amorphous SiO2 with 4.1 OH per nm², reaction O-[C3H9Si]* + Al(iBu)3 → O-Al(iBu)2* + [C3H9Si]iBu (Al(iBu)3 = triisobutylaluminium) at a full inhibitor layer of (dimethylamino)trimethylsilane (bound by SiMe3(NMe2) + H* → SiC3H9* + C2H7N; 2.8 per nm²), 1.45 nm² cell
functional: ωB97M-V//r2SCAN+rVV10
remark: not checked against measurements; from a constrained structure, not a true saddle; one patch of a glass that a learned potential made; the slab has a lower form
transition-state level, with the zero of energy at the separated reactants: 1.32 eV
reaction barrier from the adsorbed state: 2.14 eV

bare Cu(110) surface, reaction HfCl4 → HfCl3* + Cl* at a full inhibitor layer of (dimethylamino)trimethylsilane (bound by SiMe3(NMe2) → SiC5H14N* + ½ H2; 1.9 per nm²), surface cell area 1.08 nm²
functional: rev-vdW-DF2//r2SCAN+rVV10
remark: not checked against measurements; from a constrained structure, not a true saddle; the inhibitors move aside, over an unknown barrier
transition-state level, with the zero of energy at the separated reactants: -0.24 eV
reaction barrier from the adsorbed state: 0.53 eV
increase in TS energy caused by the inhibitor, relative to the uninhibited surface, each at its best site: 0.98 eV

bare W(110) surface, reaction Zr(NMe2)4 → C8H23N4Zr* + H* (by C-H scission; Zr(NMe2)4 = tetrakis(dimethylamido)zirconium) at a full inhibitor layer of aniline (bound by aniline → C6H6N* + ½ H2; 2.7 per nm²), less one molecule per cell,, surface cell area 1.48 nm²
functional: optB88-vdW//r2SCAN+rVV10
remark: not checked against measurements
transition-state level, with the zero of energy at the separated reactants: -0.41 eV
increase in TS energy caused by the inhibitor, relative to the uninhibited surface, each at its best site: 2.67 eV
final-state energy with products adsorbed, relative to reactants at infinite separation: -1.51 eV

non-crystalline HfO$_{2}$ with 6.7 surface OH groups per square nanometer, reaction [C7H8N]* + HfCl4 → Cl* + [C7H8N]HfCl3 at a full inhibitor layer of p-toluidine (bound by toluidine + OH* → C7H8N* + H2O; 4.2 per nm²), surface cell area 1.19 nm²
functional: HSE06-D3(BJ)//r2SCAN+rVV10
remark: not checked against measurements; an unconfirmed saddle; one patch of a glass that a learned potential made
transition-state level, with the zero of energy at the separated reactants: 0.67 eV
reaction barrier from the adsorbed state: 1.17 eV

bare Ru(0001), reaction [C2H3O2]* + HfCp2Me2 → Me* + [C2H3O2]Hf(C5H5)2Me* (HfCp2Me2 = bis(cyclopentadienyl)dimethylhafnium) at a full inhibitor layer of acetic acid (bound by AcOH → C2H3O2* + ½ H2; 7.6 per nm²), 1.57 nm² cell
functional: rev-vdW-DF2//r2SCAN+rVV10
remark: not checked against measurements; from a constrained structure, not a true saddle
transition-state level, with the zero of energy at the separated reactants: 4.56 eV
reaction barrier from the adsorbed state: 4.97 eV

clean (100) surface of TiN, reaction [C4H7O2]* + Ru(tmm)(CO)3 → [C4H7O2]Ru(tmm)(CO)2* + CO (Ru(tmm)(CO)3 = tricarbonyl(trimethylenemethane)ruthenium) at a full inhibitor layer of butanoic acid (bound by nPrCOOH → C4H7O2* + ½ H2; 5.6 per nm²), surface cell area 1.78 nm²
functional: r2SCAN+rVV10
remark: not checked against measurements; from a constrained structure, not a true saddle
transition-state level, with the zero of energy at the separated reactants: 6.88 eV

amorphous Al2O3 with 7.2 OH per nm², reaction O-[C4H11Si]* + MoO2Cl2 → O-MoOCl2(O[C4H11Si])* at a full inhibitor layer of butylsilane (bound by SiH3(nBu) + H* → SiC4H11* + H2; 2.7 per nm²), 1.11 nm² cell
functional: HSE06-D3(BJ)//r2SCAN+rVV10
remark: not checked against measurements; from a constrained structure, not a true saddle; one patch of a glass that a learned potential made; the slab has a lower form
transition-state level, with the zero of energy at the separated reactants: -0.09 eV
reaction barrier from the adsorbed state: 0.82 eV

wz-CoO(0001) with 5.7 bridging OH nm⁻², as a model of the native oxide on cobalt, reaction MoO2Cl2 → MoO2Cl* + Cl* at a full inhibitor layer of butanethiol (bound by BuSH + OH* → C4H9S* + H2O; 5.7 per nm²), less one molecule per cell,, surface cell area 1.40 nm²
functional: HSE06-D3(BJ)//r2SCAN+rVV10
remark: not checked against measurements; from a constrained structure, not a true saddle; the top may be a constrained point on the way into the layer
transition-state level, with the zero of energy at the separated reactants: 0.13 eV
increase in TS energy caused by the inhibitor, relative to the uninhibited surface, each at its best site: 2.70 eV

clean NiSi(010) (Pnma setting, b the shortest axis), reaction [C6H5N]H* + Ru(EtCp)2 → [C6H5N]Ru(EtCp)* + EtCpH (Ru(EtCp)2 = bis(ethylcyclopentadienyl)ruthenium) at a full inhibitor layer of aniline (bound by aniline → C6H6N* + H*; 2.7 per nm²), less one molecule per cell,, surface cell area 1.13 nm²
functional: rev-vdW-DF2//r2SCAN+rVV10
remark: not checked against measurements; from a constrained structure, not a true saddle; the slab has a lower form
transition-state level, with the zero of energy at the separated reactants: 2.90 eV

bare Mo(110) surface, reaction [C6H6N]* + Si(OH)(OtBu)3 → OH* + [C6H6N]Si(OtBu)3* (Si(OH)(OtBu)3 = tris(tert-butoxy)(hydroxy)silane) at a full inhibitor layer of aniline (bound by aniline → C6H6N* + ½ H2; 2.6 per nm²), less one molecule per cell,, surface cell area 1.54 nm²
functional: rev-vdW-DF2//r2SCAN+rVV10
remark: not checked against measurements
transition-state level, with the zero of energy at the separated reactants: 0.22 eV
reaction barrier from the adsorbed state: 1.46 eV
final-state energy with products adsorbed, relative to reactants at infinite separation: -0.99 eV